Computed values

HSE run on Ca₃HgO₂(O₂)₂ (C2, #5) finished: calculated direct band gap = 3.07 eV, calculated energy gap including spin-orbit interaction = 3.03 eV
r²SCAN run on orthorhombic perovskite NdVO₃ (remark: 4f moments left out) finished: site magnetic moment (max.) = 1.43 μ_B, energy of the lowest non-ferromagnetic order relative to the ferromagnetic state = -23.2 meV per magnetic atom
r2SCAN+rVV10 run on CsSc₉Hf₅S₂₄ (P2/m, #10) finished: formation energy from the elements = -2.0 eV/atom
r²SCAN run on Rh₂Pd₅Au₆Hg₂Cd₁₂ (Cmmm, #65) finished: spin polarization of the current (negative for minority spin) = 0.00 %